Simulation summary

With DFT-HSE06, we obtain for AgYSe2 (P3m1) a volume of 26 Å³ per atom.
Calculations on a Pb-on-Ag substitution (Pb_Ag) (10-fold site) in Ga4Ag6Ca (P-6m2) (1 in 18) with EV93 yield a density of states within about 0.4 eV of the Fermi level of 0.336 states/eV per atom.
Calculations on PbMgTeSe (P-1) with DFT-r2SCAN yield a hole mass (harmonic mean over directions) of 0.670 m_e.
Calculations on a neutral missing S atom (v_S) (site 1 of 10) in NbZr2Hf2S10 (P3m1) (45-atom cell, from the pure elements) with HSE06+D3(BJ) (remark: doubtful: it includes the strain energy of another functional's geometry) yield a defect formation energy of 4.3 eV.
Calculations on bromine chloride (Cmcm) with DD-PBE0 yield a calculated band gap of 3.2 eV.
With DFT-r2SCAN, we obtain for Fe substituting for Ni in ZrNi2In5 (C2/m) (1 in 8) a lattice constant a of 6.143 Å, a lattice constant b of 6.142 Å, a lattice constant c of 8.533 Å, a mean distance from the doped site to its 12 nearest neighbours of 2.851 Å and a change in volume per atom of 0.528 %.
Calculations on an ilmenite-type sodium manganese trichloride(0001) slab (12.3 Å film) with DFT-HSE06 yield a net moment of 1.0 μB per atom.
With DFT-HSE06, we obtain for Mg substituting for Hf in 1T-HfTe2 (P-3m1) (1 in 9) (remark: doubtful: it includes the strain energy of another functional's geometry) a substitution energy of 2.1 eV.
Calculations on a neutral native Se interstitial (Se_i) in ordered Hf0.8Zr0.2Se1.2Te0.8 (P3m1) (45-atom cell) with r²SCAN+D3(BJ) yield a density of states within about 0.4 eV of the Fermi level of 0.174 states/eV per atom.
With DFT-PBEsol, we obtain for Mo3NbTi2 (Amm2) an energy of formation of -0.1 eV per atom.
Calculations on an Ir5WTi6(0 1 0) slab (Cmmm) (12.9 Å film) with DFT-PBEsol yield a work function of 4.6 eV.
Calculations on an Al2In2NP3(11-20) slab (P3m1) (9.6 Å film) with r²SCAN+D4 (remark: doubtful: it includes the strain energy of another functional's geometry) yield a surface energy of 0.8 J/m².
Calculations on a FeWV2(1 1 0) slab (Fm-3m) (6.2 Å film) with r²SCAN+rVV10 (remark: doubtful) yield a work function of 4.7 eV.
With DFT-r2SCAN, we obtain for Cr3InMg2S8 (R-3m) (remark: not the ground state) a calculated widest gap near the Fermi level of 1.421 eV and a calculated gap between filled and empty levels of 1.421 eV.
With DFT-HSE06, we obtain for a B-on-C substitution (B_C) in ZnV4GeC2 (P-6m2) (1 in 8) a substitution energy of 0.7 eV.
Calculations on Ga substituting for Ge (site 4 of 4) in Gd2Ge2O7 (P1) (1 in 8) with DFT-r2SCAN yield a substitution energy of 1.7 eV.
With BEEF-vdW, we obtain for a (110) film of ZnNaK2F6 (about 9 Å thick) a work function of 8.0 eV.
Calculations on ordered Ge0.75Si0.25 (P21/m) with DFT (LDA) yield a calculated gap between filled and empty levels of 0.015 eV.
With DFT-PBEsol, we obtain for a neutral missing Ta atom (v_Ta) (site 1 of 7) in ordered Ta1.75Nb0.25N (P3m1) (48-atom cell) a density of states within about 0.4 eV of the Fermi level of 0.409 states/eV per atom.
Calculations on a Se-on-B substitution (Se_B) in AlB2-type tantalum diboride (P6/mmm) (1 in 16) with DFT-HSE06 yield a substitution energy of 8.3 eV.
With DFT-r2SCAN, we obtain for a neutral Mg-on-Zn antisite defect (Mg_Zn) in ordered Mg0.875Zn0.125 (P3m1) (72-atom cell) a density of states within about 0.4 eV of the Fermi level of 0.323 states/eV per atom.
With DFT-PBEsol, we obtain for Hf2Sn (I4/mcm) an elastic constant C44 of 82.43 GPa, a Poisson's ratio (Hill average) of 0.267, a longitudinal speed of sound in a polycrystal of 4.207 km/s, a transverse speed of sound in a polycrystal of 2.373 km/s and an elastic Debye temperature of 282.6 K.
Calculations on a Ga-on-Ge substitution (Ga_Ge) in Rh3Y2Ge (R-3m) (1 in 4) with HISS yield a density of states within about 0.4 eV of the Fermi level of 0.379 states/eV per atom.
With DFT (LDA), we obtain for a Sn2NiAuPd(11-20) slab (P3m1) (8.7 Å film) a work function of 4.7 eV.